BH2F(ads) on Mo(110) was studied in r2SCAN+rVV10//rev-vdW-DF2 (remark: the same calculation in rev-vdW-DF2 missed its lab check on binding energies), where its harmonic Gibbs free energy of adsorption at 10 Pa and 200 °C equals -1.07 eV, its harmonic Gibbs free energy of adsorption at 10 Pa and 300 °C equals -0.81 eV and its harmonic Gibbs free energy of adsorption at 10 Pa and 400 °C equals -0.56 eV.